Computed values

Compound  Symmetry  System  Method  Remark  Activation energy for diffusion with a frozen-in vacancy concentration [eV]
AlTa2C  P6_3/mmc  vacancy-mediated migration of germanium, on the Al sublattice, in a pair with one Al vacancy  PBEsol on r2SCAN geometries  the same calculation in r2SCAN missed its lab check  0.52
AlTiN2  I4_1/amd  vacancy-mediated migration of palladium, ordered alloy, substitutional on the N site, paired with a N vacancy  r2SCAN meta-GGA  this method missed its lab check  2.68